Simulation summary

We ran transition-state theory on HSE06-D3(BJ)//r²SCAN+rVV10 on the reaction O-[C3H9Si]* + Hf(OtBu)4 → O-Hf(OtBu)3* + [C3H9Si]OtBu (Hf(OtBu)4 = tetrakis(tert-butoxo)hafnium) at a full inhibitor layer of (dimethylamino)trimethylsilane (bound by SiMe3(NMe2) + H* → SiC3H9* + C2H7N; 2.5 per nm²) on amorphous HfO2 with 6.7 OH per nm² (1.19 nm² cell, gas at 10 Pa) (remark: not checked against measurements; crowded by its periodic images; one patch of a glass that a learned potential made; with estimated vibrations) and found that its log10 of the rate constant of the reaction from the adsorbed state in s⁻¹ (250 °C) is -11.0.
We ran transition-state theory on optB88-vdW//r²SCAN+rVV10 on the reaction Mo(CO)2(NO)* + H2 → MoH(CO)2(NO)* + H* (with that H on an atom that held the fragment) on amorphous SiO2 with 4.1 OH per nm², carrying the product of O-H* + Mo(MeCp)(CO)2(NO) → O-Mo(CO)2(NO)* + MeCpH (1.45 nm² slab cell, gas phase at 10 Pa) (remark: not checked against measurements; one patch of a glass that a learned potential made; the slab has a lower form; with estimated vibrations) and found that its log10 of the rate constant of the reaction from the adsorbed state in s⁻¹ (250 °C) is 3.6.
We ran transition-state theory on optB88-vdW//r²SCAN+rVV10 on the reaction Mo(NMe2)4 → Mo(NMe2)3* + NMe2* (Mo(NMe2)4 = tetrakis(dimethylamido)molybdenum) at a full inhibitor layer of butanethiol (bound by BuSH → C4H9S* + ½ H2; 6.1 per nm²) on bare W(110) (1.48 nm² cell, gas at 10 Pa) (remark: not checked against measurements; a surface atom is drawn up, over an unknown barrier; from a constrained structure, not a true saddle; with estimated vibrations) and found that its log10 of the rate constant of the reaction from the adsorbed state in s⁻¹ (250 °C) is -76.6.
We ran transition-state theory on optB88-vdW//r²SCAN+rVV10 on the reaction Ir(MeCp)(chd) → Ir(MeCp)* + chd* (Ir(MeCp)(chd) = (1,3-cyclohexadiene)(methylcyclopentadienyl)iridium) on bare Ru(0001) (1.01 nm² cell, gas at 10 Pa) (remark: r2SCAN+rVV10 missed its lab check on sticking probabilities; crowded by its periodic images; the adsorbed molecule has a nearly broken bond; the saddle covers only part of the step; with estimated vibrations) and found that its log10 of the rate constant of the reaction from the adsorbed state in s⁻¹ (250 °C) is 3.1.
When the reaction O-H* + Hf(MeCp)2Me2 → O-Hf(MeCp)Me2* + MeCpH (Hf(MeCp)2Me2 = dimethylbis(methylcyclopentadienyl)hafnium) on TiN(111) with θ(O) = 1 at the next N sites and θ(H) = 1/3 on top of the O (1.62 nm² slab cell, gas phase at 10 Pa) is calculated with transition-state theory on rev-vdW-DF2//r²SCAN+rVV10 (remark: this method missed its lab check on sticking probabilities; a higher saddle may lie on the way; an unconfirmed saddle; with estimated vibrations), the log10 of the rate constant of the reaction from the adsorbed state in s⁻¹ (250 °C) is -2.3.
We ran transition-state theory on rev-vdW-DF2//r²SCAN+rVV10 on the reaction [C6H6N]* + NiCp2 → C5H5* + [C6H6N]Ni(C5H5) (NiCp2 = bis(cyclopentadienyl)nickel) at a full inhibitor layer of aniline (bound by aniline → C6H6N* + ½ H2; 5.4 per nm²) on pristine Cu(111) (1.48 nm² slab cell, gas phase at 10 Pa) (remark: not checked against measurements; a surface atom is drawn up, over an unknown barrier; from a constrained structure, not a true saddle; with estimated vibrations) and found that its log10 of the rate constant of the reaction from the adsorbed state in s⁻¹ (250 °C) is -14.1.